{"compound": "H_i near the o-Hf₀.₅Zr₀.₅O₂(100)/a-Al₂O₃ interface", "system": "2.1 Å into the amorphous Al2O3 from interface 2, bonded to 1 O at charge +1, bonded to 1 Al at charge -1", "method": "HISS", "remark": "one site in one model; the same calculation in HSE06 missed its lab check", "thermodynamic transition level (+1/-1) with respect to the valence band maximum of orthorhombic Hf₀.₅Zr₀.₅O₂ [eV]": 4.60}
{"compound": "O vacancy with added H and F near the interface of orthorhombic Hf0.5Zr0.5O2(100) on amorphous SiO2", "system": "0.3 Å into the orthorhombic Hf0.5Zr0.5O2 from interface 1", "method": "TASK", "remark": "one site in one model; a metastable level in HSE06; the same calculation in HSE06 missed its lab check", "thermodynamic transition level (+2/+1) with respect to the valence band maximum of orthorhombic Hf₀.₅Zr₀.₅O₂ [eV]": 4.43, "thermodynamic transition level (+1/0) with respect to the valence band maximum of orthorhombic Hf₀.₅Zr₀.₅O₂ [eV]": 1.73, "thermodynamic transition level (0/-1) with respect to the valence band maximum of orthorhombic Hf₀.₅Zr₀.₅O₂ [eV]": 4.73, "thermodynamic transition level (-1/-2) with respect to the valence band maximum of orthorhombic Hf₀.₅Zr₀.₅O₂ [eV]": 4.32}